DFT results

r2SCAN gives a neutral O interstitial in MnCr2Se4 in Fd-3m (28-atom cell) a maximum host-atom displacement of 0.807 Å. r2SCAN gives the neutral oxygen self-interstitial (O_i) in trigonal Ba3Ti2MnO9 in P-3m1, #164 (45-site supercell) a maximum host-atom displacement of 0.693 Å. r2SCAN predicts that a neutral Hf-on-Ge antisite (6-fold site) in Hf2ZrFe4Ge4 in C2/m (33-atom cell) (remark: doubtful: the cells may differ in a second way, such as a distortion that only some of them made, so their differences needn't come from the stated change) has a maximum host-atom displacement of 0.318 Å. r2SCAN predicts that neutral interstitial hydrogen (H_i) in monoclinic ScTl2BiS4 in P2/m, #10 (32-site supercell) has a maximum host-atom displacement of 0.318 Å. r2SCAN predicts that a neutral H interstitial in KIBr6 in P-1 (24-atom cell) has a maximum host-atom displacement of 0.932 Å. r2SCAN gives a neutral Al interstitial in Ga6AlAs4Sb3 in P1 (28-atom cell) a maximum host-atom displacement of 0.190 Å. r2SCAN predicts that the neutral thallium self-interstitial (Tl_i) in monoclinic TlGe3SbTe5 in Cm, #8 (30-site supercell) has a maximum host-atom displacement of 0.896 Å. r2SCAN predicts that the neutral gallium self-interstitial (Ga_i) in tetragonal YGa5Al in P4/mmm, #123 (28-site supercell) has a maximum host-atom displacement of 0.800 Å. r2SCAN gives the neutral copper self-interstitial (Cu_i) in hexagonal BaCuAs in P6_3/mmc, #194 (24-site supercell) a maximum host-atom displacement of 0.455 Å. r2SCAN gives a neutral N interstitial in Ti6CSb2 in P-62m (27-atom cell) a maximum host-atom displacement of 0.456 Å. r2SCAN gives a neutral O vacancy (site 3 of 6) in Cd3InAlO6 in R3m (33-atom cell) a maximum host-atom displacement of 0.298 Å. r2SCAN predicts that neutral interstitial nitrogen (N_i) in monoclinic Co2Pt5Ni5 in C2/m, #12 (36-site supercell) has a maximum host-atom displacement of 0.164 Å. r2SCAN gives neutral interstitial fluorine (F_i) in tetragonal PdO (32-site supercell) a maximum host-atom displacement of 0.412 Å. rev-vdW-DF2 gives a neutral O interstitial in TiMoS3Se in R3m (24-atom cell) (remark: doubtful: a label or description may not fit the structure that was computed) a maximum host-atom displacement of 0.698 Å. r2SCAN gives a neutral O interstitial in Ti2CdC in P63/mmc (32-atom cell) a maximum host-atom displacement of 0.509 Å. r2SCAN gives a neutral calcium-on-gallium antisite (Ca_Ga) (site 2 of 3) in orthorhombic Ca5Ga3 in Fmmm, #69 (32-site supercell) a maximum host-atom displacement of 0.560 Å. r2SCAN predicts that a neutral H interstitial in Pb2AsI in R3m (28-atom cell) has a maximum host-atom displacement of 0.341 Å. r2SCAN predicts that neutral interstitial hydrogen (H_i) in tetragonal Ni3Cu4 in I4/mmm, #139 (35-site supercell) has a maximum host-atom displacement of 0.067 Å. r2SCAN predicts that a neutral vacancy on the boron sublattice (V_B) (site 3 of 6) in trigonal B3N2As in P3m1, #156 (48-site supercell) has a maximum host-atom displacement of 0.141 Å. r2SCAN gives neutral interstitial oxygen (O_i) in orthorhombic SrScAgSeTe2 in Cmcm, #63 (36-site supercell) a maximum host-atom displacement of 0.619 Å. r2SCAN gives the neutral oxygen self-interstitial (O_i) in tetragonal CdZnO2 in I-42d, #122 (32-site supercell) a maximum host-atom displacement of 0.907 Å. r2SCAN predicts that the neutral zirconium self-interstitial (Zr_i) in hexagonal Zr5Sn3N in P6_3/mcm, #193 (36-site supercell) has a maximum host-atom displacement of 1.085 Å. r2SCAN predicts that the neutral sulfur self-interstitial (S_i) in orthorhombic Zr3AlS in Cmcm, #63 (30-site supercell) has a maximum host-atom displacement of 0.489 Å. r2SCAN predicts that neutral interstitial hydrogen (H_i) in orthorhombic Sc6PtCu5 in Cmmm, #65 (36-site supercell) has a maximum host-atom displacement of 0.103 Å. r2SCAN predicts that the neutral silicon self-interstitial (Si_i) in monoclinic SnGe11Si2 in Cm, #8 (42-site supercell) has a maximum host-atom displacement of 2.468 Å. r2SCAN gives a neutral vacancy on the oxygen sublattice (V_O) in hexagonal BaCdOPo in P6_3mc, #186 (32-site supercell) a maximum host-atom displacement of 0.626 Å. r2SCAN predicts that the neutral gallium self-interstitial (Ga_i) in monoclinic Ga5N2As3 in C2, #5 (30-site supercell) has a maximum host-atom displacement of 1.043 Å. r2SCAN gives neutral interstitial oxygen (O_i) in tetragonal TaPd6Al in P4/mmm, #123 (32-site supercell) a maximum host-atom displacement of 0.421 Å. r2SCAN gives the neutral titanium self-interstitial (Ti_i) in orthorhombic NbTi3O8 in Pmm2, #25 (24-site supercell) a maximum host-atom displacement of 0.433 Å. r2SCAN predicts that neutral interstitial hydrogen (H_i) in rhombohedral Cd2InSbO6 in R3, #146 (30-site supercell) has a maximum host-atom displacement of 0.756 Å. r2SCAN+rVV10 gives neutral interstitial copper (Cu_i) in trigonal MnS2O6F2 in P-3, #147 (33-site supercell) a maximum host-atom displacement of 2.322 Å. r2SCAN gives the neutral palladium self-interstitial (Pd_i) in tetragonal Pd12Sn3Bi in P4/mmm, #123 (32-site supercell) a maximum host-atom displacement of 1.026 Å.